Substitutional antimony (Sb(Se)) (site 2 of 2) in Se (C2, No. 5) (+2% biaxial strain in the (11-20) plane, 1/24 doping) was studied in PBEsol, where its substitution energy equals -0.1 eV.
Ge substituting for P (site 3 of 3) in Ga4Al2P3As3 (P3m1) (1 in 9) was studied in rSCAN (remark: doubtful: it includes the strain energy of another functional's geometry), where its substitution energy equals 1.9 eV.
Within PET-OMat-S (machine-learned potential), a substitutional manganese impurity at the vanadium site (Mn(V)) in Ti3V2Si3 (P6_3/mcm, No. 193) (1-in-8 replacement) is found to have a substitution energy of 0.3 eV.
Within PBE, a substitutional tin impurity at the aluminum site (Sn(Al)) in MgAu2Al (P6_3/mmc, No. 194) (1-in-8 replacement) is found to have a substitution energy of 0.9 eV.
Sb substituting for As (site 3 of 4) in Ga5PAs4 (Cm) (1 in 12) was studied in PBE (remark: doubtful: it includes the strain energy of another functional's geometry), where its substitution energy equals 0.5 eV.
Within AM05, a substitutional zinc impurity at the cadmium site (Zn(Cd)) in CdHgSSe (R3m, No. 160) (1-in-7 replacement) (remark: doubtful: it includes the strain energy of another functional's geometry) is found to have a substitution energy of -0.1 eV.
A substitutional cadmium impurity at the indium site (Cd(In)) (site 1 of 6) in In6PAs3Sb2 (P3m1, No. 156) (1-in-18 replacement) was studied in PBE+D3(BJ) (remark: doubtful: it includes the strain energy of another functional's geometry), where its substitution energy equals 0.5 eV.
Within PBEsol, a substitutional bismuth impurity at the hafnium site (Bi(Hf)) in Hf2Zr2C3N (R-3m, No. 166) (1-in-8 replacement) is found to have a substitution energy of 6.9 eV.